First-principles data

TaC (tantalum carbide) (Fm-3m, cubic), magnesium substituting for tantalum, rich limits set by the pure elements or spontaneous vacancies, ignoring other compounds by r2SCAN (remark: not checked against measurements) => Mg impurity formation energy in the Ta-rich limit, referenced to bulk Mg 0.28 eV, Mg impurity formation energy in the C-rich limit, referenced to bulk Mg -0.35 eV
a 4-atom Mn cluster on monolayer WS2, lowest form found, unreacted with the surface by PBEsol (remark: the same calculation in r2SCAN+rVV10 missed its lab check) => energy gain per atom on clustering of isolated adatoms (positive if clustering is favourable) 0.91 eV, dissociation energy for loss of one atom as an isolated adatom 1.26 eV
Pd(111) (clean surface), surface Pd atom (bonded to 9 Pd, and to Mg of the adsorbate; level with the adsorbate-free surface's top heavy atom; one of 3 alike) beside reacted MgCp2 (split into C5H5Mg (on Pd) and C5H5 (on Pd)), coverage 0.95 per nm² by r²SCAN+rVV10 (remark: other products may be lower) => shortest Pd-Pd bond distance 2.72 Å, d_max(Pd–Pd) 2.80 Å, surface–adsorbate Pd–Mg bond length 2.62 Å
RP Ba₄Hf₃O₁₀, (001) film at 0% biaxial strain, space group I4/mmm, the ideal Ruddlesden-Popper cell's axes a ≤ b, single domain at 0 K and fixed strain by PBEsol (remark: not checked against measurements; its symmetry isn't settled) => out-of-plane differential permittivity averaged over fields from −1 to +1 MV/cm 26.4, field-induced polarization perpendicular to the film at 1 MV/cm 2.25 μC/cm², ESD (1 MV/cm, field normal to film) 1.12 J/cm³
InGaZnO₄ (amorphous, OH coverage 6.9 nm⁻²), reaction O-H* + Sn(tBu)(NMe2)3 → O-Sn(tBu)(NMe2)2* + HNMe2 (first ligand exchange), 1.16 nm² cell by rev-vdW-DF2//r²SCAN+rVV10 (remark: r2SCAN+rVV10 missed its lab check on barriers; a barrierless path may exist; one patch of a glass that a learned potential made) => barrier height ΔE‡ referenced to the adsorbed reactant state 0.39 eV, energy of the transition state with respect to the infinitely separated reactants -1.31 eV, reverse activation barrier Ea,r with respect to the adsorbed products 0.78 eV, overall energy barrier including desorption (largest rise from any state to a subsequent one) 0.57 eV
θ-Al2O3 (C2/m), F on O's site next to Mg on Al's site, in its lowest form at each charge by r2SCAN (remark: not checked against measurements) => lowest principal value of the force dipole tensor at defect charge q = 0 (positive when it dilates the crystal) 4.8 eV, intermediate eigenvalue of the elastic dipole tensor in charge state 0 (positive for lattice expansion) 7.0 eV, elastic dipole tensor, max. principal value (q = 0, > 0 for expansion) 9.0 eV
monoclinic gallium oxide, complex formed by magnesium substituting for gallium and silicon substituting for gallium, charge +1, spin 1/2, on the Ga site with 4 O at a mean 1.84 Å and the Ga site with 6 O at a mean 2.00 Å, about C1 symmetry, nucleus: O with 3 Ga at 1.85 to 1.94 Å, 2.72 Å from the atom with the most spin by r²SCAN on HSE06 geometries => ¹⁷O quadrupole coupling constant 6.23 MHz, Voronoi spin population of the atom 0.065 electrons
NH₂/NH-terminated β-Si₃N₄(0001) (6.0 and 6.0 nm⁻², respectively), etch step (*N)2Si(OH)2 + H2O(g) + NH3(g) → (*N)Si(OH)3 + *NH + NH3(g) (H2O breaking the Si-N back bond, with NH3 as the proton's relay; once the site has reacted with 1 H2O; the site also has a dative bond to *NH2), 1.50 nm² cell by ωB97M-V//r²SCAN+rVV10 with a CCSD(T) cluster correction (remark: not checked against measurements; other bonds change too) => reaction energy at infinite separation of both reactants and products -1.56 eV, reaction energy before product desorption, relative to the separated reactants -1.92 eV, product desorption energy 0.36 eV
3C-silicon carbide, chromium substituting for silicon, neutral, 2 unpaired electrons by r²SCAN + T-matrix (remark: not checked against measurements; leaves out scattering by the defect's spin or reorientation) => lowest frequency of resonant phonon scattering, identified from phase shifts, sharp or broad 7.1 THz
Ge (germanium), complex formed by substitutional antimony and a vacancy, at the measured lattice, charge -3, atom: Ge with 4 Ge at 2.49 to 3.20 Å, 2.0 Å from the defect by r²SCAN ΔSCF (remark: such values missed their lab check; one k-point can split like atoms by about 0.3 eV) => ΔBE(Ge 2p) vs. defect-free bulk -1.22 eV, initial-state contribution to the Ge 2p core-level shift relative to the perfect crystal -1.21 eV, final-state contribution to the Ge 2p core-level shift relative to the perfect crystal -0.01 eV
Zr (zirconium) (P6₃/mmc, hexagonal), vacancy-assisted osmium migration, on Zr's site, paired with a vacancy of Zr by PBEsol on r²SCAN geometries (remark: not checked against measurements) => migration barrier within the (001) plane 1.23 eV, upper bound on the migration barrier for three-dimensional diffusion 1.37 eV, highest saddle-point energy for solute jumps, relative to the most stable solute–vacancy pair 1.23 eV, binding energy of the solute–vacancy pair (positive values mean binding) 0.42 eV
LiF(100) surface, ligand transfer F* + Al(NMe2)3 → NMe2* + AlF(NMe2)2, which hands NMe2 to a top Li atom (originally bonded to 5 F), 1.18 nm² cell by RPBE//r²SCAN+rVV10 (remark: r2SCAN+rVV10 missed its lab check on barriers; a higher saddle may lie on the way; a lower path may exist; a surface atom is also pulled from its site; the saddle may be that of another motion) => intrinsic barrier from the adsorbed state 2.17 eV, ETS relative to the separated reactants 2.37 eV, reverse barrier height referenced to the adsorbed products 0.62 eV